Calculated properties

crystal  symmetry  case  functional  remark  trap level E<sub>t</sub> − E<sub>v</sub> (2+/3+) [eV]  trap depth E<sub>c</sub> − E<sub>t</sub> (2+/3+) [eV]
ZnInGaO<sub>4</sub>  R3m  Co<sub>Zn</sub>  DD-RSH-CAM  not converged with the cell's size; less sure for a partly filled d or f shell; the carriers may be the host's own; a charge may not be stable; the host's gap may be too wide; this method missed its lab check  0.47  4.00